First-principles data

## monoclinic GaAl3SeTe5 in Pm, No. 6
rev-vdW-DF2 results
formation energy: -0.5 eV per atom

## tetragonal ScMgPd6 in P4/mmm, No. 123
SCAN results
remark: doubtful: it includes the strain energy of another functional's geometry
formation energy: -0.7 eV per atom

## cubic NbNiCuIn in F-43m, No. 216
RPA@r²SCAN results
formation energy: -0.1 eV per atom

## tetragonal AuAlSiSe4 in I-4, No. 82
r²SCAN+D3(BJ)+SOC results
formation energy: -0.5 eV per atom